First-principles data

We ran r2SCAN on Pb2ZnSi2O7 (P42/mnm, tetragonal) and found that its electronic contribution to the dielectric constant from r2SCAN is 3.78. We ran r2SCAN on Ga2Te3 (Imm2) and found that its theoretical bandgap energy is 0.54 eV. Experiment gives Ga2Te3 (sphalerite type, F-43m) a band gap of 1.1 eV. When W2FeOsGe2 (P-4m2, tetragonal) is calculated with HSEsol, the theoretical bandgap energy is 0.40 eV. We ran r2SCAN on Pt4Zn11Al (C2/m, monoclinic) and found that its rigidity modulus is 62 GPa and its Young's modulus E is 164 GPa. When In2Te2Se (Cc, monoclinic) is calculated with r2SCAN+rVV10 (remark: without LO-TO splitting), the highest optical phonon frequency at Γ is 223 1/cm. When CsAgTe (Cmcm, orthorhombic) is calculated with r2SCAN+rVV10, the mean atomic volume is 41.0 Å3/atom. We ran r2SCAN+rVV10 on Sr2Sn4Te2Se3S (P3m1, trigonal) and found that its ΔH_f is -1.00 eV per atom. We ran r2SCAN on U4Tc7Ge6 (Im-3m) and found that its ΔH_f is -0.48 eV per atom. We ran r2SCAN+U on NiCrO3(SeO4) (P21) and found that its magnetization M is 0.00 Bohr magnetons per atom. When an interstitial hydrogen atom (H_i) in HgZn2Te3 (Imm2, orthorhombic) is calculated with the study of a defect (r2SCAN+rVV10, against HSE06's band edges), the energy of formation of the defect with the Fermi energy at the gap centre, in the growth limit that favours it is 1.85 eV. We ran rev-vdW-DF2 on Li2CuGe (P63/mmc, hexagonal) and found that its mean atomic volume is 15.4 Å3/atom. We ran vdW-DF-cx on Rb2Na4Ba6Sr3Te12 (P-3m1, trigonal) and found that its magnetization M is 0.00 Bohr magnetons per atom. When a (0001)-oriented La3S2F2 surface (R-3m, rhombohedral) is calculated with r2SCAN, the work function is 1.71 eV. We ran r2SCAN+rVV10 on CuInZr2S6 (P21/m, monoclinic) and found that its magnetization M is 0.00 Bohr magnetons per atom. When a (114)-oriented Li3IrPd4Cd4In4 surface (P4/mmm, tetragonal) is calculated with r2SCAN+rVV10, the work function is 4.16 eV. We ran HSE06 on CsTaTeO6 (P4122, tetragonal) and found that its theoretical bandgap energy is 3.72 eV. When Rb3Hf2I7 (C2/c, monoclinic) is calculated with HSE06, the theoretical bandgap energy is 1.20 eV. We ran r2SCAN on a neutral missing copper atom (v_Cu) in La4Cu3RhO12 (P21/c, monoclinic) (μ_Cu at the Cu-rich limit) and found that its energy of formation is 3.01 eV. We ran r2SCAN+rVV10 on Cu3NiTe8 (P-3m1) and found that its ρ_calc is 7.64 g/cm^3, its formation energy ΔE_cp relative to the most competing phases is 34 meV/atom, its crystal binding energy relative to isolated atoms is 3.17 eV per atom and its DOS at the Fermi level is 0.57 per eV per atom. When TiSnWO7 (P21/c) is calculated with r2SCAN+rVV10, the rigidity modulus is 53 GPa and the Young's modulus E is 137 GPa. We ran r2SCAN on Pd6Pt3AsTe17 (P3m1, trigonal) and found that its theoretical bandgap energy is 0.00 eV. When a (0001)-oriented Hf20InC16Sb8 surface (P-3m1, trigonal) is calculated with r2SCAN+rVV10, the work function is 3.99 eV. When a (001)-oriented Ir2Ga2Sn surface (P-4c2, tetragonal) is calculated with r2SCAN, the γ_surf is 1.42 J/m². When Y2Te3 (Fddd) is calculated with the study of doping limits (r2SCAN+rVV10, against HSE06's band edges), the E_F − E_V at the p-type doping limit is 0.16 eV and the upper limit of the Fermi level under n-type doping, measured down from the CBM is -0.93 eV.